{"formula": "monoclinic Pb2MgO2Cl2", "sg": "#12", "xc": "r²SCAN+rVV10", "nearest neighbours (Mg–O) [Å]": 1.98, "nearest neighbours (Pb–O) [Å]": 2.31, "nearest neighbours (Mg–Cl) [Å]": 2.59}
{"formula": "monoclinic magnesium zirconium niobium nitride (Mg3Zr2NbN6)", "sg": "#12", "xc": "r²SCAN", "width of hyperbolic range [eV]": 0.11, "mean interband ε2 from 800 to 2500 nm": 1.5}
{"formula": "orthorhombic Y-Co-Ir-Al compound Y2CoIrAl", "sg": "#44", "xc": "r²SCAN", "calculated band gap [eV]": 0.00}
{"formula": "rhombohedral potassium lanthanum uranium sulfide (K4La3US8)", "sg": "#166", "xc": "r²SCAN+rVV10", "field gradient Vzz (La) [×10²¹ V/m²]": 5.92, "field gradient's asymmetry (La)": 0.13, "quadrupole coupling size (La) [MHz]": 29.5, "highest NQR line (La) [MHz]": 6.31}